r2SCAN gives an O atom (bonded to 1 In, 1 Ga and 1 Zn; 3.83 Å from the defect) at interstitial H (charge +1; as a hydroxyl; nearest metals Ga at 2.4 Å, Zn at 2.6 Å, In at 2.6 Å, Ga at 3.1 Å and Ga at 3.5 Å) in amorphous In-Ga-Zn-O (In:Ga:Zn = 1:1:4) (remark: such values missed their lab check; a learned potential made the glass) a ¹⁷O C_Q of 4.67 MHz and an asymmetry parameter η of the electric field gradient tensor of 0.79. r2SCAN+rVV10//rev-vdW-DF2 predicts that H transfer from adsorbed Cp to the Co/Si-terminated CoSi$_2$(110) surface to form cyclo[CCHCHCHCH]* and H* (remark: not checked against measurements) has a Δ$_r$E for separately adsorbed species of 0.28 eV. PBEsol on r2SCAN geometries predicts that Sn in solid solution in tetragonal Ti$_2$N (P4$_2$/mnm) (rich limits from the elemental reference phases or the onset of spontaneous vacancy formation, neglecting secondary compound phases) (remark: not checked against measurements) has a Q$_{int}$ (equilibrium, Ti-rich, from the most stable site) of 2.81 eV and a Q$_{int}$ (equilibrium, N-rich, from the most stable site) of 5.02 eV. DLPNO-CCSD(T)/CBS//B3LYP-D4 plus ωB97M-V/SMD solvation predicts that the aqueous oxidation of the Si-Si bond of Si(OH)3-SiH3 (a cluster model of silicon) by ClO⁻ (3 further explicit waters, etchant at 1 mol/L, one-step oxidation) (remark: this method missed its lab check; the change with temperature is unreliable) has a log₁₀(k$_{TST}$/s⁻¹) per bond (80 °C, [etchant] = 1 M) of 5.3. PBE0-D3(BJ)//ωB97X-D3(BJ) gives the gas-phase dissociation Ge(CH2SiMe3)Cl3 → GeCl3 + CH2SiMe3 (remark: not checked against measurements) a bond dissociation energy at 0 K of 3.33 eV. LAK on r2SCAN geometries gives an In atom (bonded to 5 O; 3.77 Å from the defect) at interstitial H (charge +1; as a hydroxyl; nearest metals In at 2.5 Å, Ga at 2.6 Å, Ga at 2.7 Å, Zn at 2.7 Å and In at 3.0 Å) in amorphous form of InGaZnO$_4$ (remark: such values missed their lab check, which had only other elements; a learned potential made the glass) a C_Q(¹¹⁵In) of -259 MHz. rev-vdW-DF2 gives cyclo[C(CH2CH3)(SiCl)CHCHCHCH] adsorbed on Ni/Si-terminated NiSi(111) (remark: the surface itself rearranges; some starts fell apart, so it may be short-lived) a shortest Si–Ni bond length between adsorbate and surface of 2.37 Å, a shortest bond from adsorbate Si to surface Si of 2.40 Å, a shortest C–Si bond length between adsorbate and surface of 1.94 Å, a longest carbon-carbon bond length in the adsorbate of 1.55 Å, a d(C–Si) in the adsorbate of 1.96 Å and a d(Si–Cl) in the adsorbate of 2.15 Å. r2SCAN on r2SCAN+rVV10 geometries predicts that the reaction Si-N + NH3 → Si-NH2 + H-N of one molecule with one Si-N bond in Si$_{40}$O$_{40}$N$_{18}$C$_{10}$H$_{14}$ model of amorphous SiOCN with 11 at.% hydrogen (one scissile bond (1.8 Å, chosen for a low TS), attacked Si center bonded to 1 O, 2 N and 1 C, leaving-group N to 3 Si at 111° and 131° to the scissile bond) (remark: barely checked against measurements; the glass is a bond-switching model; probably about 0.2 eV too low, to judge by coupled cluster on molecules) has an energy of the transition state with respect to the separated reactants (free molecule and glass) of 0.60 eV. LAK + Landauer transport gives the asymmetric 26.5° grain boundary (7 -12 4)/(-13 -6 2) (Σ19) in fcc Cu (remark: the same calculation in r2SCAN missed its lab check; may depend on the cell's size) a RA of 0.190 fΩ m², a ⟨R⟩ for electrons impinging from the (7 $\bar{1}$2 4) grain of 17.5 %, a ⟨R⟩ for electrons impinging from the ($\bar{1}$3 $\bar{6}$ 2) grain of 18.1 % and a Landauer G/A of 0.9403 ×10¹⁵ S/m². ωB97M-V//ωB97X-D3(BJ) predicts that gaseous CuO⁻ (singlet, anion of: copper monoxide) has a S–T gap E$_{triplet}$ − E$_{singlet}$ (without ZPVE) of 0.25 eV. B2GP-PLYP-D3(BJ)//ωB97X-D3(BJ) gives the gas-phase dissociation Ru(C2Me2)(CO)3 → Ru(C2Me2)(CO)2 + CO (C2Me2: 2-butyne) (remark: not checked against measurements) a bond dissociation energy at 0 K of 1.56 eV. B3LYP-D4/C-PCM with no outer waters predicts that aqueous [In(C2H6O7P2)(H2O)4]⁺ (octahedral, singlet, ligand bound by 2 phosphoryl O, protonated at alcohol O and phosphoryl O ×2; ligand, in any protonation state: 1-hydroxyethane-1,1-diphosphonate) has a max. harmonic vib. freq. of 3788 cm⁻¹.